{"compound": "tetragonal LaNiBi2", "space_group": "P4/nmm", "method": "r²SCAN+rVV10", "dNN(Ni–Bi) [angstrom]": 2.64, "closest Bi–Bi contact distance [angstrom]": 3.23, "dNN(La–Ni) [angstrom]": 3.24}